We ran HSE06 on the T′-phase La2CuO4 (001) surface (top layer a half-occupied layer of CuO2, then La, from the bulk band edges) and found that its electron affinity is 4.68 eV.
We ran r2SCAN on the Ag1 Cu2 P1 S4 (110) surface (Pmn21) (top layer AgS, then CuS) and found that its tensile surface stress averaged over directions is -0.4 N/m.
We ran r2SCAN+rVV10 with HSE06 band edges on Se-site N (N_Se) in Mg4 Se6 Sn1 (Cc) (site 4a at 0.34 0.22 0.54, in the growth that favours it most) and found that its formation energy with Fermi level in mid gap is 2.42 eV.
When the (110) surface of Tl2CdGeTe4 (I-42m) (ending in half a plane of Tl over Te, from the bulk band edges) is calculated with HSE06, the electron affinity is 3.64 eV.
We ran r2SCAN on the F-vacancy pair (F_C–V_C) in 4H-SiC and found that its transition level above valence band (+3/+2) is 0.53 eV, its transition level above valence band (+2/+1) is 0.89 eV, its transition level above valence band (+1/0) is 1.64 eV and its transition level above valence band (0/-1) is 1.83 eV.
When the O3 Ti2 (103) surface (Immm) (top layer TiO, then O) is calculated with r2SCAN+U, the outer atoms move out from slab middle (Ti) is -0.14 Å and the outer atoms move out from slab middle (O) is 0.10 Å.
When the B2 Co1 Cu2 O6 (10-1) surface (P21/c) (top layer O, then 2 Cu and 2 O) is calculated with r2SCAN+U, the moment within spheres of topmost atoms (Cu) is 0.59 μB and the moment within spheres of topmost atoms (Co) is 2.49 μB.
We ran r2SCAN with HSE06 band edges on a Li interstitial (Li_i) in Al3 Cs2 F12 Li1 (R-3m) (in the growth that favours it most) (remark: further charges may be stable) and found that its formation energy with Fermi level in mid gap is -0.99 eV.
We ran HSE06 on the Ca1 O6 Sr2 Te1 (001) surface (P21/c) (top layer 2 O, then CaTe, from the bulk band edges) and found that its ionization energy is 6.66 eV.
When In on As's site in zinc-blende InAs (F-43m) (in the growth that favours it most) is calculated with r2SCAN+rVV10 with HSE06 band edges, the formation energy with Fermi level in mid gap is 1.67 eV.
When a dilute Mn impurity in Ga2 Rh2 Sr1 (Fddd) is calculated with r2SCAN (remark: it replaces Ga), the heat of solution at saturation is 1.00 eV, the change of volume is 1.3 Å³ per solute atom and the solute moment is 3.9 μB.
We ran r2SCAN with HSE06 band edges on P-site Ge (Ge_P) in P14 Sr3 (P21/c) (site 4e at 0.38 0.71 0.73, in the growth that favours it most) and found that its formation energy with Fermi level in mid gap is 0.67 eV.
When Cd-site Tb (Tb_Cd) in ordered CdTe0.75Se0.25 (P-43m) is calculated with r2SCAN+rVV10 with HSE06 band edges (remark: 4f levels left out), the transition level above valence band (+1/0) is 1.43 eV and the transition level below conduction band (+1/0) is 0.01 eV.
We ran r2SCAN on a dilute Al impurity in N1 V8 (P42/mnm) (remark: it replaces V) and found that its heat of solution at saturation is 0.55 eV and its change of volume is 1.5 Å³ per solute atom.
We ran r2SCAN on the (110) surface of TmRh3B (Pm-3m) (ending in half a plane of Rh over TmRhB) and found that its surface energy is 2.29 J/m2.
When the (10-10) surface of CaCo2F6 (P-31m) (ending in half a plane of CaF2 over CoF2, from the bulk band edges) is calculated with HSE06, the ionization energy is 6.73 eV.
When a Si interstitial (Si_i) in O8 Si1 Zr3 (I-42m) is calculated with r2SCAN with HSE06 band edges (remark: further charges may be stable), the zero phonon line (hole capture at charge 0) is 4.21 eV, the relaxation energy (hole capture at charge 0) is 1.74 eV, the emission peak if radiative (hole capture at charge 0) is 2.47 eV and the emission width at 300 K (hole capture at charge 0) is 0.81 eV.
When a randomly substituted solid solution of ZnS0.967O0.033 (P63mc) is calculated with r2SCAN, the volume is 19.3 Å³/atom.
We ran r2SCAN with HSE06 band edges on Cl on S's site in SrCa5S6 (C2/m) (site 8j at 0.24 0.33 0.75) (remark: further charges may be stable) and found that its transition level above valence band (+1/0) is 3.38 eV and its transition level below conduction band (+1/0) is 0.05 eV.
When a randomly substituted solid solution of LaCuRhSi2 (I4/mmm) is calculated with r2SCAN, the mixing energy is 39.3 meV/atom, the interaction parameter is 0.393 eV per shared site, the density is 6.91 g/cm³ and the volume above Vegard's law is 0.2 %.
We ran r2SCAN on the Ag5 Ca1 Y4 (100) surface (P4/mmm) (top layer CaY4, then 5 Ag and, on the other side, top layer 5 Ag, then CaY4) and found that its mean surface energy is 1.18 J/m² and its mean tensile surface stress averaged over directions is 0.7 N/m.
We ran RPA+ on r2SCAN's orbitals on migration of the W interstitial in zinc-blende BAs (charge state 0) (remark: In r2SCAN the search met a form with two or more host atoms on other elements' sites, 2.8 eV under the path's top; this method missed its lab check) and found that its migration barrier (in all three dimensions) is 3.33 eV.
When the monoclinic Na2CO3 (110) surface (top layer a half-occupied layer of Na, then O, from the bulk band edges) is calculated with HSE06, the ionization energy is 5.35 eV.
We ran r2SCAN+rVV10 with HSE06 band edges on Y-site Zr (Zr_Y) in In3 Sc2 Se6 Y1 (C2/m) and found that its unpaired electrons (charge +1) is 0.00, its unpaired electrons (charge 0) is 1 and its unpaired electrons (charge -1) is 2.
We ran r2SCAN on the Ba1 Pd2 Si2 (111) surface (Cmcm) (top layer Si, then Pd) and found that its outer atoms move out from slab middle (Si) is -0.12 Å.
We ran r2SCAN with HSE06 band edges on O-site F (F_O) in Ca2 O6 Sb1 Sc1 (P21/c) (site 4e at 0.16 0.03 0.26) and found that its zero phonon line (hole capture at charge -1) is 4.03 eV, its relaxation energy (hole capture at charge -1) is 1.33 eV, its mean phonon energy (hole capture at charge -1) is 66 meV, its lower bound on the Huang Rhys factor (hole capture at charge -1) is 20.0, its classical barrier to nonradiative capture (hole capture at charge -1) is 1.38 eV and its emission peak if radiative (hole capture at charge -1) is 2.70 eV.
We ran r2SCAN on Co3 Cu1 O16 P4 (Pm) and found that its volume is 11.3 Å³/atom.
We ran HSE06 on N on O's site next to interstitial H in hexagonal La2O3 (P-3m1) (remark: shallow levels aren't counted) and found that its lowest stable charge is -2 e.
We ran r2SCAN+rVV10 on the (001) surface of Ba2In5P5 (Pnma) (ending in P over In, from the bulk band edges) and found that its ionization energy is 4.62 eV.
When the Mn1 Pr1 Si1 (001) surface (P4/nmm) (top layer Pr, then Si) is calculated with r2SCAN (remark: 4f moments left out), the moment within spheres of topmost atoms (Mn) is 3.57 μB.
We ran r2SCAN on the N6 Sc5 Ti1 (131) surface (C2/m) (top layer N6 Sc5 Ti1, then N6 Sc5 Ti1) and found that its work function is 2.55 eV.
We ran r2SCAN on the (111) surface of Th3Tl5 (Cmcm) (ending in Th over Th and 3 Tl) and found that its outer atoms move out from slab middle (Th) is -0.32 Å.